β-Si3N4(0001) with surface group densities of 6.0 nm⁻² for OH and 6.0 nm⁻² for NH, etch step (*N)2(*NH)SiF + H2O(g) → (*N)2SiF(OH)···*NH2 (H2O adding across the Si-N back bond (to *NH)), cell area 1.50 nm² / r2SCAN+rVV10 (remark: the surface is metastable, as it has a lower form) / zero-point correction to the activation barrier (from the adsorbed state): -0.09 eV / zero-point correction to the transition-state energy (relative to the separated reactants): 0.00 eV / zero-point correction to the adsorption energy before reaction: 0.09 eV / zero-point correction to the reaction energy (from the separated reactants to the product): 0.16 eV
otherwise H-covered Si(110), reaction SiF4(g) → SiF3* + F* (dissociative adsorption) at two bonded surface atoms (bare Si and bare Si), 1.25 nm² cell / r2SCAN+rVV10 / zero-point correction to the activation barrier (from the adsorbed state): 0.00 eV / zero-point correction to the transition-state energy (relative to the separated reactants): 0.01 eV / zero-point correction to the adsorption energy before reaction: 0.01 eV / zero-point correction to the reaction energy (from the separated reactants to the product): 0.03 eV
clean NiAl(110), etch step HCl(g) → Cl (on 1 Al and 2 Ni) + H (on 1 Al and 1 Ni) (HCl breaking its H-Cl bond), 0.92 nm² supercell / r2SCAN+rVV10 / zero-point correction to the activation barrier (from the adsorbed state): -0.08 eV / zero-point correction to the transition-state energy (relative to the separated reactants): -0.07 eV / zero-point correction to the adsorption energy before reaction: 0.01 eV / zero-point correction to the reaction energy (from the separated reactants to the product): 0.01 eV
α-cristobalite SiO2(101) with 4.9 single silanols per nm², reaction Hf-O-H* + Hf(NMe2)4 → Hf-O-Hf(NMe2)3* + HNMe2 (next cycle's ligand exchange; following O-H* + HfCl4 → O-HfCl3* + HCl and then O-HfCl3* + H2O → O-HfCl2(OH)* + HCl and then O-HfCl2(OH)* + H2O → O-HfCl(OH)2* + HCl and then O-HfCl(OH)2* + H2O → O-Hf(OH)3* + HCl; the grafted Hf is bonded to one O and one OH of the surface), 1.63 nm² cell / r2SCAN+rVV10 (remark: other bonds change too) / zero-point correction to the activation barrier (from the adsorbed state): -0.10 eV / zero-point correction to the transition-state energy (relative to the separated reactants): -0.04 eV / zero-point correction to the reaction energy (from the separated reactants to the separated products): 0.02 eV
Rh(111) with 4.0×10¹⁴ Cl/cm² on its terrace, etch step *RhCl2 + *Cl → RhCl3(g) (the Rh is an adatom, and takes Cl from the terrace), 0.99 nm² supercell / r2SCAN+rVV10 (remark: its electronic state is in doubt; r2SCAN+rVV10's magnetism here may be an artefact) / zero-point correction to the activation barrier: -0.01 eV
otherwise H-terminated Si(110), reaction SiH4(g) → SiH3* + H* (dissociative adsorption) at two bonded surface atoms (bare Ge and bare Ge), 1.25 nm² supercell / r2SCAN+rVV10 / zero-point correction to the activation barrier (from the adsorbed state): -0.02 eV / zero-point correction to the transition-state energy (relative to the separated reactants): 0.02 eV / zero-point correction to the adsorption energy before reaction: 0.04 eV / zero-point correction to the reaction energy (from the separated reactants to the product): 0.06 eV
bare germanium (001) wafer surface, 2×1 reconstructed, reaction SiH3Cl(g) → SiH2Cl* + H* (dissociative adsorption) at the two atoms of one dimer (bare Ge and bare Ge), 2.56 nm² supercell / r2SCAN+rVV10 / zero-point correction to the activation barrier (from the adsorbed state): -0.05 eV / zero-point correction to the transition-state energy (relative to the separated reactants): -0.04 eV / zero-point correction to the adsorption energy before reaction: 0.01 eV / zero-point correction to the reaction energy (from the separated reactants to the product): 0.02 eV
clean Si(001)-2×1 with a single P atom immediately beneath the site, reaction SiH3CH3(g) → SiH2CH3* + H* (dissociative adsorption) at the two atoms of one dimer (bare Si and bare Si), 2.36 nm² supercell / r2SCAN+rVV10 / zero-point correction to the activation barrier (from the adsorbed state): -0.01 eV / zero-point correction to the transition-state energy (relative to the separated reactants): 0.01 eV / zero-point correction to the adsorption energy before reaction: 0.03 eV / zero-point correction to the reaction energy (from the separated reactants to the product): 0.05 eV
clean Si(001)-2×1 with a single C atom immediately beneath the site, reaction PH3(g) → PH2* + H* (dissociative adsorption) at the two atoms of one dimer (bare Si and bare Si), 2.36 nm² supercell / r2SCAN+rVV10 (remark: the adsorbed state is at another site) / zero-point correction to the activation barrier (from the adsorbed state): -0.07 eV / zero-point correction to the adsorption energy before reaction: 0.08 eV